Relaxed structures from a DFT study of these cases:
- interstitial N in Al3Ni (Pnma)
- interstitial N next to a vacancy of Al in Al3Ni (Pnma)
- interstitial N next to a vacancy of Ni in Al3Ni (Pnma)
- the rearranged defect that replaces one Al with N in Al3Ni (Pnma)

They can include metastable forms and reference structures, such as a clean host or a free molecule. Learned potentials proposed many of the starting structures, and made any amorphous part.

A periodic cell (Al143NNi48), relaxed in r2SCAN:
192
Lattice="0 -14.6165 0 -13.161 -7.3082 0 0 -7.3082 -14.3095" pbc="T T T"
N -12.104 -25.886 -14.136
Ni -10.717 -27.374 -14.001
Ni -10.744 -20.119 -14.046
Ni -4.191 -20.107 -14.048
Ni -4.145 -12.797 -14.047
Al -6.621 -23.765 -13.907
Al -6.637 -16.444 -13.908
Al -0.059 -9.145 -13.896
Al -8.688 -25.981 -13.654
Al -13.021 -24.302 -13.709
Al -8.769 -21.507 -13.667
Al -2.22 -21.511 -13.661
Al -8.764 -18.682 -13.671
Al -8.765 -14.189 -13.665
Al -2.162 -14.212 -13.665
Al -2.171 -11.376 -13.665
Al -2.272 -18.698 -13.587
Al -12.05 -21.52 -12.556
Al -5.482 -21.524 -12.568
Al -12.036 -18.688 -12.558
Al -5.468 -18.68 -12.563
Al -5.447 -14.21 -12.568
Al -5.452 -11.376 -12.571
Al -12.071 -14.151 -12.52
Al -9.99 -23.799 -12.325
Al -9.948 -16.433 -12.331
Al -3.341 -16.434 -12.291
Al -3.37 -9.163 -12.318
Ni -0.973 -20.161 -12.158
Ni -7.454 -20.101 -12.191
Ni -7.42 -12.793 -12.186
Ni -0.855 -12.792 -12.189
Ni -5.732 -16.443 -11.651
Ni -12.311 -16.447 -11.649
Al -9.834 -12.754 -11.562
Ni -5.727 -9.14 -11.645
Ni -12.31 -23.636 -11.538
Al -9.813 -20.087 -11.512
Al -3.288 -20.129 -11.492
Al -3.224 -12.795 -11.516
Al -7.728 -22.354 -11.293
Al -7.715 -17.857 -11.287
Al -0.978 -17.888 -11.278
Al -7.706 -15.023 -11.289
Al -1.148 -15.023 -11.28
Al -1.13 -10.555 -11.278
Al -7.691 -10.548 -11.263
Al -1.147 -7.757 -11.291
Al -11.057 -25.201 -10.282
Al -10.99 -17.851 -10.174
Al -4.414 -17.861 -10.179
Al -10.996 -15.041 -10.177
Al -4.413 -15.034 -10.174
Al -4.426 -10.558 -10.17
Al -4.429 -7.726 -10.169
Al -10.957 -22.315 -10.143
Al -13.102 -12.815 -9.968
Al -13.097 -20.092 -9.929
Al -6.518 -20.1 -9.944
Al -6.522 -12.786 -9.933
Ni -9.01 -23.751 -9.793
Ni -2.427 -16.457 -9.816
Ni -9.012 -16.437 -9.811
Ni -2.45 -9.143 -9.801
Ni -10.72 -20.081 -9.255
Ni -10.737 -12.785 -9.309
Ni -4.148 -12.793 -9.266
Ni -4.152 -20.096 -9.248
Al -6.642 -16.445 -9.142
Al -0.053 -16.411 -9.131
Al -6.643 -9.127 -9.13
Al -0.074 -9.135 -9.137
Al -8.732 -21.506 -8.896
Al -8.738 -18.677 -8.898
Al -2.154 -18.684 -8.92
Al -8.755 -14.19 -8.915
Al -2.172 -14.206 -8.896
Al -8.783 -11.369 -8.91
Al -2.173 -11.377 -8.896
Al -2.171 -6.896 -8.911
Al -12.03 -21.494 -7.769
Al -5.459 -21.511 -7.785
Al -12.038 -18.679 -7.788
Al -5.462 -18.681 -7.794
Al -12.037 -14.194 -7.804
Al -5.455 -14.203 -7.796
Al -12.032 -11.366 -7.816
Al -5.46 -11.374 -7.79
Al -9.947 -23.746 -7.564
Al -3.348 -16.451 -7.563
Al -9.926 -16.436 -7.564
Al -3.354 -9.139 -7.553
Ni -7.434 -20.097 -7.419
Ni -7.443 -12.781 -7.435
Ni -0.856 -12.787 -7.424
Ni -0.852 -5.48 -7.439
Ni -12.308 -23.746 -6.878
Ni -12.304 -16.437 -6.9
Ni -5.721 -16.442 -6.891
Ni -5.723 -9.136 -6.879
Al -9.802 -20.094 -6.759
Al -9.814 -12.784 -6.762
Al -3.229 -12.791 -6.756
Al -3.221 -5.476 -6.756
Al -7.7 -17.858 -6.519
Al -1.12 -17.862 -6.519
Al -7.695 -15.021 -6.53
Al -1.128 -15.029 -6.513
Al -7.715 -10.544 -6.52
Al -1.123 -10.547 -6.52
Al -7.703 -7.724 -6.514
Al -1.13 -7.713 -6.518
Al -10.994 -22.343 -5.393
Al -4.408 -17.859 -5.412
Al -10.988 -17.85 -5.422
Al -10.992 -15.021 -5.419
Al -4.409 -15.031 -5.416
Al -10.995 -10.55 -5.416
Al -4.414 -10.549 -5.406
Al -4.402 -7.72 -5.405
Al -13.104 -20.117 -5.177
Al -6.514 -20.094 -5.171
Al -13.1 -12.785 -5.184
Al -6.517 -12.773 -5.18
Ni -9.005 -16.434 -5.07
Ni -2.432 -16.444 -5.041
Ni -9.017 -9.131 -5.031
Ni -2.432 -9.141 -5.035
Ni -10.728 -20.102 -4.528
Ni -10.722 -12.78 -4.512
Ni -4.146 -12.792 -4.508
Ni -4.137 -5.484 -4.504
Al -6.636 -16.443 -4.378
Al -0.071 -16.449 -4.361
Al -6.637 -9.139 -4.367
Al -0.056 -9.12 -4.413
Al -8.726 -14.182 -4.154
Al -8.739 -21.504 -4.144
Al -8.757 -18.675 -4.13
Al -2.167 -14.206 -4.119
Al -8.751 -11.365 -4.123
Al -2.167 -11.39 -4.138
Al -2.15 -6.916 -4.091
Al -2.163 -4.073 -4.125
Al -12.051 -18.685 -3.076
Al -12.033 -21.484 -2.984
Al -5.451 -18.683 -3.031
Al -12.046 -14.19 -3.049
Al -5.459 -14.201 -3.035
Al -12.04 -11.382 -3.025
Al -5.454 -11.372 -3.024
Al -5.449 -6.895 -3.024
Al -9.907 -16.343 -2.854
Al -3.349 -16.445 -2.793
Al -9.937 -9.106 -2.771
Al -3.339 -9.132 -2.78
Ni -7.429 -20.095 -2.666
Ni -7.436 -12.778 -2.655
Ni -0.858 -12.787 -2.623
Ni -0.855 -5.49 -2.64
Ni -12.264 -16.43 -2.224
Ni -5.725 -16.446 -2.126
Ni -12.309 -9.137 -2.115
Ni -5.719 -9.129 -2.112
Al -9.789 -20.14 -1.995
Al -9.809 -12.818 -1.985
Al -3.233 -12.787 -1.977
Al -3.22 -5.491 -1.981
Al -7.714 -17.851 -1.754
Al -1.138 -10.529 -1.786
Al -7.694 -15.016 -1.739
Al -1.12 -15.028 -1.741
Al -7.709 -10.538 -1.743
Al -7.698 -7.713 -1.738
Al -1.129 -3.245 -1.741
Al -1.028 -7.759 -1.642
Al -10.777 -17.842 -0.838
Al -4.406 -3.245 -0.65
Al -11.037 -15.072 -0.631
Al -4.431 -15.033 -0.65
Al -11 -10.553 -0.642
Al -4.412 -10.547 -0.645
Al -11.021 -7.703 -0.605
Al -4.383 -7.741 -0.635
Al -13.111 -12.769 -0.389
Al -6.546 -12.771 -0.398
Al -6.52 -5.478 -0.408
Al -0.01 -12.698 -0.29
Ni -9.022 -9.125 -0.266
Ni -2.432 -1.815 -0.261
Ni -8.981 -16.424 -0.239
Ni -2.374 -9.181 -0.222

A periodic cell (Al144NNi47), relaxed in r2SCAN:
192
Lattice="0 -14.6165 0 -13.161 -7.3082 0 0 -7.3082 -14.3095" pbc="T T T"
Ni -10.717 -27.444 -14.069
Ni -10.721 -20.117 -14.039
Ni -4.155 -20.096 -14.037
Ni -4.177 -12.799 -14.034
Al -8.659 -26.086 -13.882
Al -6.647 -23.773 -13.947
Al -6.66 -16.418 -13.918
Al -0.062 -16.444 -13.914
Al -0.058 -9.135 -13.917
Al -8.757 -21.566 -13.657
Al -2.175 -21.519 -13.662
Al -8.74 -18.698 -13.679
Al -2.168 -18.68 -13.665
Al -8.684 -14.228 -13.669
Al -2.175 -14.205 -13.651
Al -2.177 -11.377 -13.649
Al -12.116 -26.019 -12.596
Al -12.025 -21.527 -12.562
Al -5.471 -21.518 -12.574
Al -12.029 -18.682 -12.567
Al -5.481 -18.674 -12.57
Al -12.051 -14.175 -12.568
Al -5.499 -14.185 -12.574
Al -5.384 -11.351 -12.584
Al -9.811 -24.04 -12.334
Al -9.912 -16.46 -12.341
Al -3.358 -16.423 -12.321
Al -3.332 -9.153 -12.32
Ni -7.45 -20.125 -12.191
Ni -0.892 -20.105 -12.183
Ni -0.849 -12.791 -12.19
N -8.902 -11.13 -12.094
Ni -12.253 -23.793 -11.679
Ni -5.704 -23.752 -11.693
Ni -12.281 -16.416 -11.67
Ni -5.749 -16.414 -11.663
Al -9.788 -12.701 -11.572
Al -9.817 -20.085 -11.532
Al -3.261 -20.081 -11.528
Al -3.232 -12.789 -11.504
Al -7.721 -22.374 -11.266
Al -7.71 -17.861 -11.283
Al -1.129 -17.853 -11.275
Al -7.743 -14.979 -11.277
Al -1.095 -15.043 -11.282
Al -1.104 -10.543 -11.276
Al -1.123 -7.722 -11.277
Al -7.493 -10.57 -11.071
Al -10.937 -22.362 -10.229
Al -10.999 -17.86 -10.183
Al -4.423 -17.846 -10.19
Al -10.979 -15.03 -10.169
Al -4.425 -15.017 -10.181
Al -4.431 -10.541 -10.164
Al -4.41 -7.711 -10.189
Al -11.033 -25.136 -10.086
Al -6.505 -12.822 -9.967
Al -13.098 -20.103 -9.943
Al -6.51 -20.116 -9.944
Al -13.095 -12.781 -9.942
Ni -9.013 -16.455 -9.798
Ni -2.437 -16.437 -9.812
Ni -2.432 -9.132 -9.803
Ni -8.985 -23.72 -9.684
Ni -10.732 -20.104 -9.278
Ni -4.141 -20.088 -9.268
Ni -10.71 -12.779 -9.295
Ni -4.141 -12.784 -9.257
Al -6.64 -16.442 -9.137
Al -0.073 -16.445 -9.127
Al -0.059 -9.127 -9.135
Al -6.618 -9.038 -9.06
Al -8.75 -21.486 -8.88
Al -8.748 -18.696 -8.906
Al -2.168 -18.677 -8.897
Al -8.709 -14.167 -8.946
Al -2.168 -14.203 -8.898
Al -8.723 -11.377 -8.859
Al -2.163 -11.369 -8.896
Al -2.168 -6.893 -8.894
Al -12.039 -21.523 -7.818
Al -5.435 -21.494 -7.777
Al -12.044 -18.684 -7.805
Al -5.452 -18.672 -7.803
Al -12.038 -14.199 -7.808
Al -5.457 -14.194 -7.788
Al -12.048 -11.4 -7.769
Al -5.47 -11.369 -7.796
Al -9.943 -16.447 -7.568
Al -3.351 -16.44 -7.561
Al -3.348 -9.137 -7.551
Al -9.935 -23.737 -7.507
Ni -7.431 -20.087 -7.41
Ni -7.437 -12.793 -7.368
Ni -0.856 -12.789 -7.422
Ni -0.858 -5.485 -7.418
Ni -12.311 -23.759 -6.885
Ni -12.305 -16.438 -6.891
Ni -5.722 -16.437 -6.878
Al -9.817 -20.093 -6.753
Al -9.813 -12.804 -6.751
Al -3.23 -12.783 -6.752
Ni -5.711 -9.127 -6.844
Al -3.224 -5.47 -6.753
Al -1.132 -17.86 -6.511
Al -7.701 -17.845 -6.54
Al -7.701 -15.03 -6.527
Al -1.122 -15.027 -6.514
Al -7.689 -10.548 -6.495
Al -1.119 -10.549 -6.512
Al -7.7 -7.725 -6.53
Al -1.123 -7.721 -6.511
Al -11.015 -22.336 -5.409
Al -11.007 -17.856 -5.42
Al -4.399 -17.858 -5.421
Al -10.999 -15.025 -5.418
Al -4.403 -15.023 -5.414
Al -11 -10.552 -5.401
Al -4.405 -10.554 -5.405
Al -4.39 -7.716 -5.405
Al -13.103 -20.1 -5.176
Al -6.504 -20.097 -5.179
Al -13.102 -12.791 -5.168
Ni -9.016 -16.441 -5.057
Al -6.509 -12.789 -5.149
Ni -2.429 -16.441 -5.038
Ni -9.018 -9.136 -5.039
Ni -2.427 -9.137 -5.031
Ni -10.736 -20.099 -4.506
Ni -10.732 -12.79 -4.499
Ni -4.138 -12.787 -4.494
Ni -4.135 -5.482 -4.5
Al -6.634 -16.439 -4.382
Al -0.063 -16.449 -4.363
Al -6.636 -9.125 -4.361
Al -0.058 -9.134 -4.369
Al -8.758 -21.512 -4.167
Al -8.76 -18.69 -4.183
Al -8.748 -14.194 -4.151
Al -2.166 -14.203 -4.126
Al -8.75 -11.382 -4.138
Al -2.163 -11.374 -4.124
Al -2.157 -6.898 -4.12
Al -2.163 -4.066 -4.12
Al -12.045 -21.516 -3.023
Al -12.046 -18.682 -3.035
Al -5.434 -18.68 -3.039
Al -12.045 -14.203 -3.025
Al -5.443 -14.202 -3.024
Al -12.046 -11.379 -3.023
Al -5.45 -11.37 -3.02
Al -5.445 -6.897 -3.024
Al -9.94 -16.427 -2.81
Al -3.343 -16.436 -2.794
Al -9.945 -9.153 -2.798
Al -3.35 -9.142 -2.783
Ni -7.436 -20.094 -2.735
Ni -7.432 -12.787 -2.669
Ni -0.857 -12.79 -2.658
Ni -0.859 -5.484 -2.641
Ni -12.306 -16.449 -2.117
Ni -5.717 -16.443 -2.123
Ni -12.31 -9.138 -2.111
Ni -5.728 -9.132 -2.109
Al -9.819 -20.111 -2.028
Al -9.809 -12.791 -1.993
Al -3.229 -12.785 -1.979
Al -3.232 -5.489 -1.98
Al -7.692 -17.827 -1.839
Al -7.698 -15.009 -1.769
Al -7.7 -10.557 -1.752
Al -7.716 -7.726 -1.782
Al -1.128 -15.029 -1.744
Al -1.122 -10.555 -1.737
Al -1.127 -7.724 -1.736
Al -1.129 -3.249 -1.735
Al -4.378 -3.236 -0.672
Al -10.989 -17.871 -0.645
Al -11.001 -15.035 -0.647
Al -4.406 -15.032 -0.642
Al -10.998 -10.565 -0.646
Al -4.416 -10.55 -0.639
Al -10.979 -7.736 -0.646
Al -4.401 -7.734 -0.641
Al -6.483 -5.495 -0.53
Al -13.099 -20.118 -0.424
Ni -9.018 -16.432 -0.367
Al -13.103 -12.796 -0.389
Al -6.529 -12.8 -0.407
Ni -9.02 -9.154 -0.3
Ni -2.434 -9.139 -0.263
Ni -2.424 -1.828 -0.27

A periodic cell (Al143NNi48), relaxed in r2SCAN:
192
Lattice="0 -14.6165 0 -13.161 -7.3082 0 0 -7.3082 -14.3095" pbc="T T T"
Ni -10.763 -20.07 -14.169
Ni -10.693 -27.446 -14.071
Ni -4.16 -20.088 -14.034
Ni -4.149 -12.78 -14.038
Al -6.645 -23.74 -13.914
Al -6.643 -16.449 -13.901
Al -0.067 -9.157 -13.9
Al -8.734 -21.497 -13.773
Al -0.058 -16.583 -13.773
Al -8.737 -26.004 -13.727
Al -2.16 -21.478 -13.678
Al -2.147 -14.19 -13.678
Al -2.171 -11.356 -13.662
Al -8.804 -18.717 -13.623
Al -2.187 -18.656 -13.627
Al -8.739 -14.214 -13.65
Al -12.257 -21.535 -12.785
Ni -11.958 -25.795 -12.572
Al -5.466 -21.513 -12.565
Al -12.012 -18.719 -12.578
Al -5.491 -18.704 -12.56
Al -5.488 -14.191 -12.569
Al -12.048 -14.137 -12.566
Al -5.483 -11.374 -12.572
Al -10.181 -23.809 -12.374
Al -9.918 -16.44 -12.323
Al -3.307 -16.449 -12.311
Al -3.34 -9.113 -12.324
Ni -7.507 -20.159 -12.172
Ni -0.879 -20.095 -12.189
Ni -7.488 -12.755 -12.171
Ni -0.875 -12.772 -12.158
N -10.836 -22.126 -11.781
Ni -12.282 -16.458 -11.668
Ni -5.723 -16.448 -11.658
Ni -5.713 -9.146 -11.662
Al -9.953 -12.661 -11.586
Al -9.94 -20.413 -11.522
Al -3.232 -20.095 -11.523
Al -3.251 -12.801 -11.535
Al -7.68 -22.391 -11.277
Al -7.716 -17.879 -11.291
Al -0.82 -17.817 -11.306
Al -7.715 -15.027 -11.284
Al -1.186 -14.986 -11.263
Al -7.749 -10.504 -11.314
Al -1.104 -10.542 -11.279
Al -1.102 -7.719 -11.296
Al -11.183 -25.212 -10.274
Al -10.987 -17.903 -10.189
Al -4.406 -17.86 -10.188
Al -10.991 -15.021 -10.196
Al -4.393 -15.032 -10.204
Al -4.408 -10.552 -10.187
Al -4.422 -7.723 -10.179
Al -11.084 -22.446 -9.984
Al -13.053 -12.791 -9.98
Al -13.093 -20.114 -9.903
Al -6.52 -20.111 -9.942
Ni -2.375 -16.468 -9.853
Al -6.53 -12.775 -9.936
Ni -9.053 -23.8 -9.775
Ni -9.021 -16.458 -9.817
Ni -2.425 -9.129 -9.815
Ni -4.141 -20.098 -9.275
Ni -4.155 -12.788 -9.276
Ni -10.728 -20.089 -9.182
Al -6.635 -16.449 -9.159
Ni -10.727 -12.806 -9.243
Al -6.663 -9.162 -9.13
Al -0.045 -9.135 -9.136
Al -2.131 -18.706 -8.966
Al -0.109 -16.426 -8.975
Al -8.764 -21.535 -8.9
Al -8.744 -18.692 -8.9
Al -8.75 -14.21 -8.905
Al -2.195 -14.198 -8.869
Al -8.806 -11.387 -8.916
Al -2.17 -11.374 -8.902
Al -2.157 -6.895 -8.91
Al -5.461 -21.517 -7.804
Al -12.041 -18.66 -7.771
Al -5.462 -18.693 -7.806
Al -12.041 -14.209 -7.793
Al -5.452 -14.208 -7.811
Al -12.031 -11.365 -7.786
Al -5.453 -11.375 -7.797
Al -12.044 -21.479 -7.697
Al -3.334 -16.456 -7.585
Al -3.351 -9.129 -7.563
Al -9.939 -23.765 -7.513
Al -9.934 -16.448 -7.548
Ni -7.443 -20.109 -7.431
Ni -7.438 -12.787 -7.442
Ni -0.86 -12.78 -7.412
Ni -0.85 -5.478 -7.437
Ni -12.307 -16.44 -6.869
Ni -5.714 -16.446 -6.908
Ni -5.726 -9.137 -6.888
Ni -12.31 -23.743 -6.784
Al -3.235 -12.778 -6.751
Al -3.224 -5.473 -6.777
Al -9.803 -20.08 -6.726
Al -9.805 -12.8 -6.748
Al -7.696 -17.858 -6.519
Al -1.139 -17.863 -6.525
Al -7.697 -15.032 -6.527
Al -1.148 -15.013 -6.493
Al -7.707 -10.551 -6.531
Al -1.135 -10.545 -6.509
Al -7.701 -7.723 -6.509
Al -1.128 -7.713 -6.516
Al -4.413 -17.855 -5.429
Al -10.998 -17.849 -5.375
Al -10.991 -15.037 -5.399
Al -4.403 -15.026 -5.43
Al -10.983 -10.554 -5.375
Al -4.408 -10.546 -5.415
Al -4.41 -7.718 -5.422
Al -10.981 -22.341 -5.343
Al -6.52 -20.101 -5.177
Al -13.103 -12.778 -5.182
Al -6.515 -12.795 -5.186
Al -13.101 -20.079 -5.143
Ni -9.008 -16.446 -5.04
Ni -2.436 -16.439 -5.039
Ni -9.006 -9.137 -5.03
Ni -2.439 -9.131 -5.039
Ni -10.724 -20.093 -4.469
Ni -10.722 -12.792 -4.498
Ni -4.145 -12.784 -4.506
Ni -4.15 -5.482 -4.523
Al -6.632 -16.44 -4.38
Al -0.073 -16.443 -4.356
Al -6.635 -9.141 -4.368
Al -0.072 -9.141 -4.379
Al -8.73 -21.511 -4.118
Al -8.734 -18.684 -4.129
Al -8.739 -14.208 -4.145
Al -2.171 -14.19 -4.102
Al -8.723 -11.375 -4.135
Al -2.171 -11.366 -4.106
Al -2.172 -6.902 -4.121
Al -2.191 -4.064 -4.135
Al -12.035 -21.483 -2.971
Al -12.027 -18.688 -2.968
Al -5.438 -18.682 -3.038
Al -12.054 -14.205 -3.043
Al -5.44 -14.203 -3.032
Al -12.039 -11.381 -3.004
Al -5.454 -11.374 -3.026
Al -5.447 -6.897 -3.03
Al -9.925 -16.493 -2.767
Al -3.346 -16.422 -2.788
Al -9.922 -9.126 -2.781
Al -3.343 -9.118 -2.778
Ni -7.43 -12.798 -2.657
Ni -7.42 -5.477 -2.657
Ni -0.868 -5.473 -2.691
Ni -0.85 -12.77 -2.603
Ni -12.293 -16.452 -2.164
Ni -5.709 -16.445 -2.133
Ni -12.308 -9.118 -2.123
Ni -5.718 -9.134 -2.119
Al -9.773 -20.091 -1.963
Al -9.804 -12.777 -2.035
Al -3.23 -12.782 -1.966
Al -3.226 -5.483 -1.98
Al -7.678 -17.851 -1.751
Al -7.688 -15.056 -1.783
Al -1.147 -3.216 -1.767
Al -1.112 -15.006 -1.725
Al -7.697 -10.562 -1.724
Al -1.131 -10.517 -1.737
Al -7.687 -7.721 -1.731
Al -1.082 -7.719 -1.702
Al -11.027 -15.041 -0.684
Al -10.987 -10.523 -0.657
Al -4.418 -15.021 -0.639
Al -4.412 -10.543 -0.637
Al -10.99 -7.741 -0.611
Al -4.414 -7.715 -0.633
Al -4.409 -3.233 -0.644
Al -11.053 -17.832 -0.48
Al -13.129 -12.678 -0.474
Al -6.517 -12.793 -0.412
Al -6.509 -5.483 -0.414
Al -13.063 -19.915 -0.275
Ni -9.018 -16.437 -0.27
Ni -9.002 -9.149 -0.265
Ni -2.434 -9.125 -0.257
Ni -2.432 -1.802 -0.266

A periodic cell (Al143NNi48), relaxed in r2SCAN:
192
Lattice="0 -14.6165 0 -13.161 -7.3082 0 0 -7.3082 -14.3095" pbc="T T T"
Ni -10.684 -27.458 -14.082
Ni -4.149 -20.064 -14.069
Ni -10.747 -20.105 -14.037
Ni -4.141 -12.769 -14.036
Al -6.644 -23.754 -13.918
Al -2.069 -21.403 -13.883
Al -6.639 -16.446 -13.914
Al -0.078 -9.099 -13.941
Al -0.089 -16.644 -13.817
Al -8.707 -26.02 -13.711
Al -8.766 -21.527 -13.671
Al -8.754 -18.69 -13.672
Al -2.153 -18.655 -13.663
Al -2.163 -14.187 -13.674
Al -2.18 -11.311 -13.656
Al -8.731 -14.225 -13.647
Ni -12.051 -25.999 -12.575
Al -12.081 -21.496 -12.557
Al -5.541 -21.492 -12.591
Al -12.054 -18.662 -12.57
Al -5.476 -18.721 -12.565
Al -5.457 -14.207 -12.566
Al -12.044 -14.094 -12.583
Al -5.459 -11.365 -12.569
Al -10.019 -23.897 -12.357
Al -9.911 -16.432 -12.329
Al -3.302 -16.446 -12.317
Al -3.244 -8.843 -12.342
Ni -7.481 -20.107 -12.186
Ni -7.449 -12.791 -12.183
Ni -0.878 -12.74 -12.188
N -2.336 -21.756 -12.098
Ni -5.678 -23.717 -11.68
Ni -5.696 -16.479 -11.67
Ni -12.28 -16.409 -11.717
Ni -12.342 -23.68 -11.617
Al -3.207 -20.181 -11.565
Al -9.919 -12.69 -11.595
Al -9.842 -20.087 -11.528
Al -3.244 -12.802 -11.535
Al -7.736 -22.367 -11.296
Al -7.705 -17.867 -11.28
Al -1.018 -17.943 -11.332
Al -7.685 -15.041 -11.276
Al -1.146 -15 -11.282
Al -7.688 -10.541 -11.3
Al -1.138 -10.497 -11.267
Al -0.932 -7.715 -11.075
Al -11.119 -25.232 -10.27
Al -10.989 -22.345 -10.19
Al -10.999 -17.851 -10.189
Al -4.399 -17.861 -10.162
Al -11.004 -15.027 -10.193
Al -4.409 -15.031 -10.19
Al -4.361 -10.527 -10.229
Al -4.455 -7.759 -10.081
Al -13.054 -12.771 -10.028
Al -13.098 -20.065 -9.937
Al -6.52 -20.126 -9.947
Al -6.525 -12.785 -9.942
Ni -9.046 -23.782 -9.838
Ni -9.013 -16.447 -9.807
Ni -2.413 -16.447 -9.824
Ni -2.406 -9.166 -9.68
Ni -10.727 -20.104 -9.273
Ni -4.128 -20.111 -9.295
Ni -10.723 -12.81 -9.264
Ni -4.152 -12.785 -9.28
Al -6.638 -16.455 -9.141
Al -0.058 -16.425 -9.133
Al -0.04 -9.228 -9.052
Al -6.673 -9.141 -9.137
Al -2.093 -18.731 -8.997
Al -8.753 -21.531 -8.907
Al -8.752 -18.69 -8.899
Al -8.749 -14.212 -8.903
Al -2.165 -14.194 -8.903
Al -8.793 -11.382 -8.922
Al -2.171 -11.401 -8.877
Al -2.14 -6.895 -8.857
Al -12.029 -21.516 -7.795
Al -5.469 -21.491 -7.767
Al -12.015 -18.7 -7.772
Al -5.467 -18.695 -7.811
Al -12.053 -14.212 -7.804
Al -5.466 -14.207 -7.811
Al -12.042 -11.383 -7.811
Al -5.464 -11.369 -7.82
Al -9.947 -23.76 -7.575
Al -3.355 -16.445 -7.586
Al -9.931 -16.451 -7.55
Al -3.355 -9.152 -7.505
Ni -7.447 -20.103 -7.423
Ni -7.45 -12.791 -7.432
Ni -0.851 -12.795 -7.399
Ni -0.856 -5.48 -7.369
Ni -12.305 -23.757 -6.872
Ni -5.723 -16.454 -6.897
Ni -5.736 -9.134 -6.892
Ni -12.29 -16.454 -6.84
Al -9.823 -12.801 -6.754
Al -3.238 -12.797 -6.755
Al -3.23 -5.457 -6.766
Al -9.808 -20.111 -6.743
Al -7.707 -17.862 -6.513
Al -1.122 -17.86 -6.538
Al -7.706 -15.035 -6.517
Al -1.119 -15.037 -6.535
Al -7.719 -10.556 -6.529
Al -1.117 -10.546 -6.519
Al -7.723 -7.727 -6.519
Al -1.105 -7.724 -6.487
Al -10.983 -22.338 -5.413
Al -10.977 -17.868 -5.387
Al -4.41 -17.862 -5.428
Al -10.99 -15.03 -5.399
Al -4.418 -15.033 -5.427
Al -10.986 -10.566 -5.42
Al -4.431 -10.552 -5.41
Al -4.412 -7.722 -5.406
Al -13.08 -20.09 -5.159
Al -6.52 -20.104 -5.174
Al -6.526 -12.794 -5.185
Ni -2.429 -16.444 -5.057
Al -13.087 -12.795 -5.148
Ni -9.01 -16.447 -5.023
Ni -9.014 -9.144 -5.037
Ni -2.435 -9.138 -5.032
Ni -10.716 -20.099 -4.478
Ni -10.721 -12.799 -4.484
Ni -4.154 -12.789 -4.509
Ni -4.146 -5.485 -4.511
Al -0.052 -16.453 -4.381
Al -6.634 -16.445 -4.376
Al -6.643 -9.136 -4.372
Al -0.055 -9.156 -4.339
Al -2.173 -14.189 -4.172
Al -2.174 -11.381 -4.154
Al -2.164 -4.082 -4.154
Al -8.743 -21.519 -4.123
Al -8.732 -18.687 -4.125
Al -8.749 -14.217 -4.121
Al -8.749 -11.382 -4.128
Al -2.164 -6.899 -4.12
Al -12.01 -21.506 -3.007
Al -12.015 -18.692 -2.97
Al -5.445 -18.685 -3.035
Al -12.03 -14.224 -3.009
Al -5.465 -14.208 -3.041
Al -12.026 -11.382 -3.019
Al -5.468 -11.376 -3.03
Al -5.45 -6.9 -3.029
Al -3.353 -16.461 -2.813
Al -9.924 -9.14 -2.787
Al -3.362 -9.112 -2.791
Al -9.938 -16.481 -2.746
Ni -7.441 -12.798 -2.66
Ni -0.851 -12.79 -2.681
Ni -7.42 -5.485 -2.657
Ni -0.85 -5.489 -2.663
Ni -12.302 -16.465 -2.078
Ni -5.716 -16.44 -2.125
Ni -12.295 -9.134 -2.12
Ni -5.728 -9.138 -2.117
Al -9.777 -20.088 -1.977
Al -9.81 -12.804 -1.976
Al -3.246 -12.776 -2.025
Al -3.221 -5.483 -1.986
Al -7.683 -17.853 -1.755
Al -1.101 -15.054 -1.83
Al -1.156 -10.533 -1.785
Al -1.118 -3.259 -1.771
Al -7.703 -15.037 -1.74
Al -7.704 -10.558 -1.748
Al -7.697 -7.723 -1.742
Al -1.091 -7.722 -1.703
Al -11.024 -15.054 -0.604
Al -4.41 -15.015 -0.647
Al -10.99 -10.548 -0.637
Al -4.41 -10.534 -0.65
Al -10.96 -7.749 -0.635
Al -4.417 -7.71 -0.641
Al -4.418 -3.234 -0.648
Al -11.027 -17.874 -0.484
Al -13.03 -19.952 -0.417
Al -13.121 -12.759 -0.399
Al -6.526 -12.785 -0.423
Al -6.501 -5.493 -0.409
Ni -2.436 -1.829 -0.369
Ni -9.018 -16.453 -0.265
Ni -8.997 -9.153 -0.275
Ni -2.442 -9.118 -0.285
